* non-crystalline In–Ga–Zn oxide with [In]:[Ga]:[Zn] = 1:3:2, H on metal at interstitial H (charge -1): DFT (r2SCAN) (remark: such values missed their lab check, which had only other elements; a learned potential made the glass; some sites aren't minima in HSE06; some sites include a lasting rearrangement of the glass; most sites probably have a lower form) mean magnitude of the ²H quadrupolar coupling constant C_Q over 31 sites 0.059 MHz, ²H quadrupole coupling e²qQ/h (C_Q), smallest magnitude among 31 sites 0.023 MHz, ²H nuclear quadrupole coupling constant C_Q (absolute value, maximum over 31 sites) 0.102 MHz, standard deviation (1σ) of the magnitude of the ²H quadrupolar coupling constant C_Q over 31 sites 0.019 MHz, ²H quadrupole coupling constant magnitude C_Q averaged over the 5 sites where the ²H bonds to 1 Ga 0.074 MHz, mean abs(C_Q) of ²H over 6 sites coordinated by 1 Ga and 1 Zn 0.067 MHz